Simulation summary

Formula	Space group	Functional	Result
LaAg₁₀Zn₂	Fmmm, No. 69	r2SCAN	average Bader charge of La 1.62 e; average Bader charge of Ag -0.20 e; average Bader charge of Zn 0.17 e
Sr₂Mg₂Pt	C2/c, No. 15	r2SCAN	average Bader charge of Sr 1.19 e; average Bader charge of Mg 0.47 e; average Bader charge of Pt -3.33 e